Computed values

crystal, symmetry, system, theory, remark, result
monoclinic PbSnGe4S2Te4, "Cm, #8", +3% (001) biaxial strain, DFT (PBEsol), -, total energy per atom referenced to zero strain 8.805 meV atom⁻¹; mean in-plane stress (negative in compression) 1.733 GPa
monoclinic ordered Mg0.6Zn0.4O, "C2/m, #12", +1.5% (010) biaxial strain, rigid-ion Morse (force field), -, total energy per atom referenced to zero strain 4.535 meV atom⁻¹; mean in-plane stress (negative in compression) 5.082 GPa
In3AlS6, Cm, +1.2% shear strain between [100] and [010], r2SCAN+D3(BJ), "doubtful: the cells may differ in a second way, such as a distortion that only some of them made, so their differences needn't come from the stated change", total energy per atom referenced to zero strain -0.381 meV atom⁻¹; stress in shear 0.120 GPa
Sn2Ge7Si3, P3m1, +1.5% shear strain between [1-100] and [11-20], SG4, -, total energy per atom referenced to zero strain 0.588 meV atom⁻¹; stress in shear 0.524 GPa
trigonal ordered Mg0.25Zn0.75Se0.5Te0.5, "P3m1, #156", "biaxially strained by -3.6% in the (0001) plane, cell otherwise fixed", vdW-DF2, -, total energy per atom referenced to zero strain 24.05 meV atom⁻¹; mean in-plane stress (negative in compression) -3.825 GPa
Sr2Lu2Cu2Se3S3, Cm, +3% uniaxial strain along [010], r2SCAN meta-GGA, -, total energy per atom referenced to zero strain 7.161 meV atom⁻¹; applied uniaxial stress (σ > 0 for tension) 3.373 GPa
monoclinic Ga3InAs3N, "Pm, #6", +2.4% strain applied along the [001] axis, r2SCAN meta-GGA, -, total energy per atom referenced to zero strain 4.650 meV atom⁻¹; applied uniaxial stress (σ > 0 for tension) 3.002 GPa
beta-CuCNS, "P63mc, #186", +0.5% (10-10) biaxial strain, DFT (PBEsol), -, total energy per atom referenced to zero strain 0.369 meV atom⁻¹; mean in-plane stress (negative in compression) 0.709 GPa
GeSi3, I-42d, +1.5% uniaxial strain along [100], DFT (PBEsol), -, total energy per atom referenced to zero strain 1.679 meV atom⁻¹; applied uniaxial stress (σ > 0 for tension) 1.758 GPa
Cs2SiS3, C2/m, "-2.25% uniaxial strain along [010], other dimensions held", SCAN+rVV10, -, total energy per atom referenced to zero strain 2.483 meV atom⁻¹; applied uniaxial stress (σ > 0 for tension) -1.090 GPa
TeS2, C2, +2.4% biaxial strain in the (100) plane, PET-OMAD-S+D3(BJ) (machine-learned potential), doubtful: it relaxed to a cell whose proportions differ from the given one's by over 8%, total energy per atom referenced to zero strain 6.094 meV atom⁻¹; mean in-plane stress (negative in compression) 1.452 GPa
SrCu, R-3m, -1% uniaxial strain along [0001], SevenNet-l3i5 (machine-learned potential), -, total energy per atom referenced to zero strain 0.262 meV atom⁻¹; applied uniaxial stress (σ > 0 for tension) -0.266 GPa
Mg4SSe3, Pm-3m, -1% uniaxial strain along [001], vdW-DF2, -, total energy per atom referenced to zero strain 0.570 meV atom⁻¹; applied uniaxial stress (σ > 0 for tension) -0.862 GPa
Be2PN3, Cmc21, -0.75% uniaxial strain along [001], r2SCAN+D3(BJ)-ATM, -, total energy per atom referenced to zero strain 0.796 meV atom⁻¹; applied uniaxial stress (σ > 0 for tension) -4.404 GPa
trigonal PdNa2C2, "P-3m1, #164", -2.4% strain applied along the [0001] axis, DFT (PBEsol), -, total energy per atom referenced to zero strain 13.07 meV atom⁻¹; applied uniaxial stress (σ > 0 for tension) -10.05 GPa
orthorhombic ordered Sc0.5In0.5N, "Pmmn, #59", -3% strain applied along the [001] axis, OFR2, -, total energy per atom referenced to zero strain 10.98 meV atom⁻¹; applied uniaxial stress (σ > 0 for tension) -9.912 GPa